compound; symmetry; theory; enthalpy of formation [eV per atom]
Au3AgIn3Sb2; C2221; DFT-r2SCAN; -0.13